First-principles data

According to ωB97X-D3(BJ), gaseous RuClBr2 (name: dibromochlororuthenium) has a Hirshfeld atomic spin population of each Br of 0.22.